Simulation summary

Task: estimate the r²SCAN+rVV10 result for Mo2TiSe3Te3 [Cm, #8].
Answer: density of states within about 0.4 eV of the Fermi energy 0.332 states/eV per atom

Task: estimate the SevenNet-l3i5 (machine-learned potential) result for Li replacing Cu in CoCuAl2 [Fm-3m, #225] (sublattice concentration 1/8).
Answer: energy of substitution 0.0 eV

Task: estimate the r²SCAN+D3(BJ)-ATM result for Cd substituting for Si in ThSi2-type YSi2 [I41/amd] (1 in 20).
Answer: density of states within about 0.4 eV of the Fermi energy 0.388 states/eV per atom

Q: What does hybrid DFT (HSE06) give for VMoSn3Te10 [Cm, #8]?
A: The computed bandgap energy is 0.0 eV.